Relaxed structures from a DFT study of N2 adsorbed on Ir(100)

They can include metastable forms and reference structures, such as a clean host or a free molecule. Learned potentials proposed many of the starting structures, and made any amorphous part.

A slab (Ir80N2), relaxed in rev-vdW-DF2 with the first 48 atoms held:
82
Lattice="10.9144 0 0 0 10.9144 0 0 0 25" pbc="T T F"
Ir 0 0 6
Ir 2.729 0 6
Ir 5.457 0 6
Ir 8.186 0 6
Ir 0 2.729 6
Ir 2.729 2.729 6
Ir 5.457 2.729 6
Ir 8.186 2.729 6
Ir 0 5.457 6
Ir 2.729 5.457 6
Ir 5.457 5.457 6
Ir 8.186 5.457 6
Ir 0 8.186 6
Ir 2.729 8.186 6
Ir 5.457 8.186 6
Ir 8.186 8.186 6
Ir 1.364 1.364 7.929
Ir 4.093 1.364 7.929
Ir 6.822 1.364 7.929
Ir 9.55 1.364 7.929
Ir 1.364 4.093 7.929
Ir 4.093 4.093 7.929
Ir 6.822 4.093 7.929
Ir 9.55 4.093 7.929
Ir 1.364 6.822 7.929
Ir 4.093 6.822 7.929
Ir 6.822 6.822 7.929
Ir 9.55 6.822 7.929
Ir 1.364 9.55 7.929
Ir 4.093 9.55 7.929
Ir 6.822 9.55 7.929
Ir 9.55 9.55 7.929
Ir 0 0 9.859
Ir 2.729 0 9.859
Ir 5.457 0 9.859
Ir 8.186 0 9.859
Ir 0 2.729 9.859
Ir 2.729 2.729 9.859
Ir 5.457 2.729 9.859
Ir 8.186 2.729 9.859
Ir 0 5.457 9.859
Ir 2.729 5.457 9.859
Ir 5.457 5.457 9.859
Ir 8.186 5.457 9.859
Ir 0 8.186 9.859
Ir 2.729 8.186 9.859
Ir 5.457 8.186 9.859
Ir 8.186 8.186 9.859
Ir 1.368 1.363 11.815
Ir 4.1 1.372 11.835
Ir 6.814 1.372 11.835
Ir 9.546 1.363 11.815
Ir 1.368 4.094 11.815
Ir 4.1 4.085 11.835
Ir 6.814 4.085 11.835
Ir 9.546 4.094 11.815
Ir 1.363 6.823 11.816
Ir 4.091 6.818 11.815
Ir 6.823 6.818 11.815
Ir 9.552 6.823 11.816
Ir 1.363 9.548 11.816
Ir 9.552 9.548 11.816
Ir 4.091 9.554 11.815
Ir 6.823 9.554 11.815
Ir 0 0.001 13.638
Ir 0 2.729 13.632
Ir 2.7 2.729 13.637
Ir 8.214 2.729 13.637
Ir 0 5.456 13.638
Ir 2.725 5.461 13.639
Ir 5.457 5.486 13.637
Ir 8.189 5.461 13.639
Ir 0 8.186 13.636
Ir 2.73 8.186 13.638
Ir 5.457 8.186 13.632
Ir 8.185 8.186 13.638
Ir 2.725 10.911 13.639
Ir 5.457 10.886 13.637
Ir 8.189 10.911 13.639
Ir 5.457 2.729 13.79
N 5.457 2.729 15.726
N 5.456 2.73 16.844

A slab (Ir80N2), relaxed in rev-vdW-DF2 with the first 48 atoms held:
82
Lattice="10.9144 0 0 0 10.9144 0 0 0 25" pbc="T T F"
Ir 0 0 6
Ir 2.729 0 6
Ir 5.457 0 6
Ir 8.186 0 6
Ir 0 2.729 6
Ir 2.729 2.729 6
Ir 5.457 2.729 6
Ir 8.186 2.729 6
Ir 0 5.457 6
Ir 2.729 5.457 6
Ir 5.457 5.457 6
Ir 8.186 5.457 6
Ir 0 8.186 6
Ir 2.729 8.186 6
Ir 5.457 8.186 6
Ir 8.186 8.186 6
Ir 1.364 1.364 7.929
Ir 4.093 1.364 7.929
Ir 6.822 1.364 7.929
Ir 9.55 1.364 7.929
Ir 1.364 4.093 7.929
Ir 4.093 4.093 7.929
Ir 6.822 4.093 7.929
Ir 9.55 4.093 7.929
Ir 1.364 6.822 7.929
Ir 4.093 6.822 7.929
Ir 6.822 6.822 7.929
Ir 9.55 6.822 7.929
Ir 1.364 9.55 7.929
Ir 4.093 9.55 7.929
Ir 6.822 9.55 7.929
Ir 9.55 9.55 7.929
Ir 0 0 9.859
Ir 2.729 0 9.859
Ir 5.457 0 9.859
Ir 8.186 0 9.859
Ir 0 2.729 9.859
Ir 2.729 2.729 9.859
Ir 5.457 2.729 9.859
Ir 8.186 2.729 9.859
Ir 0 5.457 9.859
Ir 2.729 5.457 9.859
Ir 5.457 5.457 9.859
Ir 8.186 5.457 9.859
Ir 0 8.186 9.859
Ir 2.729 8.186 9.859
Ir 5.457 8.186 9.859
Ir 8.186 8.186 9.859
Ir 1.363 1.36 11.823
Ir 4.088 1.368 11.812
Ir 6.821 1.366 11.814
Ir 9.554 1.368 11.813
Ir 1.363 4.093 11.821
Ir 4.089 4.093 11.821
Ir 6.822 4.093 11.821
Ir 9.553 4.093 11.818
Ir 1.364 6.826 11.822
Ir 4.088 6.818 11.812
Ir 6.821 6.82 11.814
Ir 9.554 6.819 11.813
Ir 1.364 9.55 11.815
Ir 4.097 9.55 11.804
Ir 6.821 9.55 11.812
Ir 9.545 9.55 11.803
Ir 5.462 2.724 13.634
Ir 8.183 2.723 13.633
Ir 5.462 5.462 13.634
Ir 8.183 5.463 13.633
Ir 2.734 8.198 13.636
Ir 5.457 8.19 13.633
Ir 8.186 8.191 13.633
Ir 10.909 8.199 13.635
Ir 2.734 10.902 13.636
Ir 5.457 10.911 13.633
Ir 8.186 10.91 13.633
Ir 10.909 10.901 13.635
Ir 2.8 2.699 13.739
Ir 10.84 2.698 13.741
Ir 2.801 5.486 13.739
Ir 10.842 5.489 13.739
N 1.364 3.452 14.955
N 1.364 4.735 14.955

A slab (Ir80N2), relaxed in rev-vdW-DF2 with the first 48 atoms held:
82
Lattice="10.9144 0 0 0 10.9144 0 0 0 25" pbc="T T F"
Ir 0 0 6
Ir 2.729 0 6
Ir 5.457 0 6
Ir 8.186 0 6
Ir 0 2.729 6
Ir 2.729 2.729 6
Ir 5.457 2.729 6
Ir 8.186 2.729 6
Ir 0 5.457 6
Ir 2.729 5.457 6
Ir 5.457 5.457 6
Ir 8.186 5.457 6
Ir 0 8.186 6
Ir 2.729 8.186 6
Ir 5.457 8.186 6
Ir 8.186 8.186 6
Ir 1.364 1.364 7.929
Ir 4.093 1.364 7.929
Ir 6.822 1.364 7.929
Ir 9.55 1.364 7.929
Ir 1.364 4.093 7.929
Ir 4.093 4.093 7.929
Ir 6.822 4.093 7.929
Ir 9.55 4.093 7.929
Ir 1.364 6.822 7.929
Ir 4.093 6.822 7.929
Ir 6.822 6.822 7.929
Ir 9.55 6.822 7.929
Ir 1.364 9.55 7.929
Ir 4.093 9.55 7.929
Ir 6.822 9.55 7.929
Ir 9.55 9.55 7.929
Ir 0 0 9.859
Ir 2.729 0 9.859
Ir 5.457 0 9.859
Ir 8.186 0 9.859
Ir 0 2.729 9.859
Ir 2.729 2.729 9.859
Ir 5.457 2.729 9.859
Ir 8.186 2.729 9.859
Ir 0 5.457 9.859
Ir 2.729 5.457 9.859
Ir 5.457 5.457 9.859
Ir 8.186 5.457 9.859
Ir 0 8.186 9.859
Ir 2.729 8.186 9.859
Ir 5.457 8.186 9.859
Ir 8.186 8.186 9.859
Ir 1.364 1.365 11.82
Ir 4.093 1.364 11.82
Ir 6.822 1.364 11.82
Ir 9.55 1.365 11.82
Ir 1.364 4.093 11.821
Ir 4.093 4.093 11.82
Ir 6.822 4.093 11.82
Ir 9.55 4.093 11.821
Ir 1.365 6.822 11.82
Ir 4.093 6.822 11.82
Ir 6.821 6.822 11.82
Ir 9.55 6.821 11.82
Ir 4.093 9.55 11.82
Ir 6.821 9.55 11.82
Ir 9.55 9.55 11.82
Ir 1.365 9.55 11.82
Ir 2.728 0.001 13.64
Ir 5.457 0 13.64
Ir 8.187 0.001 13.64
Ir 0 2.728 13.645
Ir 2.73 2.729 13.639
Ir 5.457 2.729 13.64
Ir 8.184 2.728 13.64
Ir 0 5.459 13.64
Ir 2.728 5.457 13.64
Ir 5.457 5.457 13.64
Ir 8.186 5.457 13.64
Ir 0 8.186 13.64
Ir 2.729 8.186 13.64
Ir 5.457 8.186 13.64
Ir 8.186 8.186 13.64
Ir 0 10.913 13.639
N 0.166 2.473 16.945
N 0.597 1.664 17.556

A slab (Ir80N2), relaxed in rev-vdW-DF2 with the first 48 atoms held:
82
Lattice="10.9144 0 0 0 10.9144 0 0 0 25" pbc="T T F"
Ir 0 0 6
Ir 2.729 0 6
Ir 5.457 0 6
Ir 8.186 0 6
Ir 0 2.729 6
Ir 2.729 2.729 6
Ir 5.457 2.729 6
Ir 8.186 2.729 6
Ir 0 5.457 6
Ir 2.729 5.457 6
Ir 5.457 5.457 6
Ir 8.186 5.457 6
Ir 0 8.186 6
Ir 2.729 8.186 6
Ir 5.457 8.186 6
Ir 8.186 8.186 6
Ir 1.364 1.364 7.929
Ir 4.093 1.364 7.929
Ir 6.822 1.364 7.929
Ir 9.55 1.364 7.929
Ir 1.364 4.093 7.929
Ir 4.093 4.093 7.929
Ir 6.822 4.093 7.929
Ir 9.55 4.093 7.929
Ir 1.364 6.822 7.929
Ir 4.093 6.822 7.929
Ir 6.822 6.822 7.929
Ir 9.55 6.822 7.929
Ir 1.364 9.55 7.929
Ir 4.093 9.55 7.929
Ir 6.822 9.55 7.929
Ir 9.55 9.55 7.929
Ir 0 0 9.859
Ir 2.729 0 9.859
Ir 5.457 0 9.859
Ir 8.186 0 9.859
Ir 0 2.729 9.859
Ir 2.729 2.729 9.859
Ir 5.457 2.729 9.859
Ir 8.186 2.729 9.859
Ir 0 5.457 9.859
Ir 2.729 5.457 9.859
Ir 5.457 5.457 9.859
Ir 8.186 5.457 9.859
Ir 0 8.186 9.859
Ir 2.729 8.186 9.859
Ir 5.457 8.186 9.859
Ir 8.186 8.186 9.859
Ir 1.372 1.357 11.834
Ir 4.085 1.357 11.834
Ir 6.817 1.366 11.815
Ir 9.554 1.366 11.815
Ir 1.363 4.089 11.815
Ir 4.094 4.089 11.815
Ir 6.823 4.095 11.815
Ir 9.549 4.095 11.815
Ir 1.363 6.825 11.815
Ir 4.094 6.825 11.815
Ir 6.823 6.82 11.815
Ir 9.548 6.82 11.815
Ir 6.818 9.549 11.815
Ir 9.554 9.549 11.815
Ir 1.371 9.557 11.834
Ir 4.086 9.557 11.834
Ir 5.485 0 13.637
Ir 8.186 0 13.632
Ir 10.886 0 13.637
Ir 5.461 2.732 13.638
Ir 8.186 2.728 13.638
Ir 10.911 2.732 13.638
Ir 2.729 2.757 13.637
Ir 0.001 5.457 13.638
Ir 2.729 5.457 13.631
Ir 5.456 5.457 13.638
Ir 8.186 5.457 13.636
Ir 2.729 8.157 13.637
Ir 5.46 8.182 13.639
Ir 8.186 8.187 13.638
Ir 10.911 8.182 13.639
Ir 2.729 0.001 13.79
N 2.728 10.911 15.727
N 2.728 10.909 16.846

A slab (Ir80N2), relaxed in rev-vdW-DF2 with the first 48 atoms held:
82
Lattice="10.9144 0 0 0 10.9144 0 0 0 25" pbc="T T F"
Ir 0 0 6
Ir 2.729 0 6
Ir 5.457 0 6
Ir 8.186 0 6
Ir 0 2.729 6
Ir 2.729 2.729 6
Ir 5.457 2.729 6
Ir 8.186 2.729 6
Ir 0 5.457 6
Ir 2.729 5.457 6
Ir 5.457 5.457 6
Ir 8.186 5.457 6
Ir 0 8.186 6
Ir 2.729 8.186 6
Ir 5.457 8.186 6
Ir 8.186 8.186 6
Ir 1.364 1.364 7.929
Ir 4.093 1.364 7.929
Ir 6.822 1.364 7.929
Ir 9.55 1.364 7.929
Ir 1.364 4.093 7.929
Ir 4.093 4.093 7.929
Ir 6.822 4.093 7.929
Ir 9.55 4.093 7.929
Ir 1.364 6.822 7.929
Ir 4.093 6.822 7.929
Ir 6.822 6.822 7.929
Ir 9.55 6.822 7.929
Ir 1.364 9.55 7.929
Ir 4.093 9.55 7.929
Ir 6.822 9.55 7.929
Ir 9.55 9.55 7.929
Ir 0 0 9.859
Ir 2.729 0 9.859
Ir 5.457 0 9.859
Ir 8.186 0 9.859
Ir 0 2.729 9.859
Ir 2.729 2.729 9.859
Ir 5.457 2.729 9.859
Ir 8.186 2.729 9.859
Ir 0 5.457 9.859
Ir 2.729 5.457 9.859
Ir 5.457 5.457 9.859
Ir 8.186 5.457 9.859
Ir 0 8.186 9.859
Ir 2.729 8.186 9.859
Ir 5.457 8.186 9.859
Ir 8.186 8.186 9.859
Ir 1.359 1.366 11.825
Ir 4.093 1.362 11.813
Ir 6.826 1.366 11.825
Ir 9.55 1.366 11.836
Ir 1.359 4.091 11.825
Ir 4.093 4.095 11.813
Ir 6.826 4.091 11.825
Ir 9.55 4.091 11.836
Ir 1.368 6.822 11.813
Ir 4.093 6.824 11.818
Ir 6.818 6.822 11.813
Ir 9.55 6.82 11.813
Ir 1.368 9.55 11.813
Ir 4.093 9.548 11.818
Ir 6.818 9.55 11.813
Ir 9.55 9.552 11.813
Ir 2.729 0.001 13.637
Ir 5.456 0.001 13.637
Ir 2.75 2.729 13.64
Ir 5.436 2.729 13.64
Ir 0.003 5.479 13.637
Ir 2.729 5.456 13.637
Ir 5.456 5.456 13.637
Ir 8.183 5.479 13.637
Ir 0.001 8.186 13.633
Ir 2.727 8.186 13.638
Ir 5.459 8.186 13.638
Ir 8.184 8.186 13.633
Ir 0.003 10.893 13.637
Ir 8.183 10.893 13.637
Ir 0.034 2.729 13.709
Ir 8.152 2.729 13.709
N 8.971 2.73 15.683
N 10.129 2.73 15.683
